DFT results

According to DFT (LDA), LaRu4Sb12 (Im-3) has a bulk modulus B0 of 113 GPa. When it is measured, the bulk modulus is 98 GPa (filled skutterudite).